Computed values

Task: estimate the PBE result for Ga5P4As [R3m].
Answer: lowest optical phonon at the zone centre (negative if imaginary) 51.16 cm⁻¹